Simulation summary

W₂Nb₂Si₇Ge in I4mm
functional: PET-MAD-S 1.6 (machine-learned potential)
lowest Γ-point phonon frequency excluding acoustic modes (imaginary reported as negative): 147.2 1/cm

MoCu₃ in Pmmm
functional: SG4
remark: doubtful
mean density of states in a window of roughly ±0.2 eV centred on E_F: 0.629 states/eV per atom

LaMnCo₂ in R-3m
functional: DFT (r2SCAN)
formation enthalpy: 0.1 eV atom⁻¹

Ca₃PdAg₂ in P4/mmm
functional: BLYP
formation enthalpy: -0.6 eV atom⁻¹

La₂NbVO₈ in I-4m2
functional: DFT (r2SCAN)
atomic volume: 16 Å3/atom

MgCu₅ in P6/mmm
functional: DFT (PBEsol)
mean density of states in a window of roughly ±0.2 eV centred on E_F: 0.339 states/eV per atom
modulus of rigidity (Hill average): 50.63 GPa
modulus of elasticity (Hill average): 133.4 GPa
elastic stiffness c11: 181.5 GPa
elastic stiffness c12: 86.57 GPa
elastic stiffness c13: 82.49 GPa

Cd₃Se₂Te in P3m1, +3% biaxial strain in (0001), no Poisson relaxation
functional: DFT (PBEsol)
remark: doubtful: the gap is so narrow that the bands may be crossed or inverted
calculated smallest direct gap: 0.076 eV

CsKNa₂Te₂ in P4mm, +2.4% biaxial strain in (110), no Poisson relaxation
functional: PET-OMat-S (machine-learned potential)
lowest Γ-point phonon frequency excluding acoustic modes (imaginary reported as negative): 43.10 1/cm

SrScZn₂Ga₂ in P-3m1
functional: DFT-LDA
remark: without LO-TO splitting
highest-frequency Γ mode without LO–TO splitting: 242 1/cm

CaMgAsI in R-3m
functional: r2SCAN+D3(BJ)
atomic volume: 29 Å3/atom

NiCo₂Si₂ in P3m1, lattice fixed to that of NiCo₂Ge₂
functional: OFR2
mean density of states in a window of roughly ±0.2 eV centred on E_F: 0.843 states/eV per atom

AgIrS₂ in R3m, lattice fixed to that of KIrS₂
functional: DFT (r2SCAN)
average nearest-neighbor distance: 2.559 Å
⟨d_NN⟩ (Ag site, 16-fold coordination): 3.537 Å